First-principles data

VTaC2 (P-6, No. 174)
functional: PET-OMAD-S (machine-learned potential)
formation energy from the elements: -0.08 eV/atom

Ge5As3 (Pm-3m), neutral As-on-Ge antisite (next to 6 Ge), 32-atom cell, Ge-rich
functional: TPSS
remark: doubtful: it includes the strain energy of another functional's geometry
formation energy: -0.59 eV

LaN3O6 (R3m, No. 160), Hf_La, 1 in every 5 substituted
functional: r2SCAN meta-GGA
net spin magnetic moment per cell: 1 Bohr magnetons
maximum spin magnetic moment on a single atom: 0.055 Bohr magnetons

MgMn (Pm-3m, No. 221), Zn_Mn, 1 in every 16 substituted
functional: r2SCAN meta-GGA
electronic DOS in a window of about ±0.4 eV centered on the Fermi energy: 0.395 states/eV per atom
spin polarisation of the electronic states near the Fermi level: 1.44 %
net spin magnetic moment per cell: 4.905 Bohr magnetons
maximum spin magnetic moment on a single atom: 4.119 Bohr magnetons